compound  case  theory  remark  turning-point distance for a collision energy of 1000 eV [angstrom]  turning-point distance for a collision energy of 3000 eV [angstrom]
an isolated pair of neutral Be and Ti atoms  lowest electronic state found, head-on collision, by centre-of-mass energy  scalar-relativistic CCSD(T)  not checked against measurements  0.2835  0.1628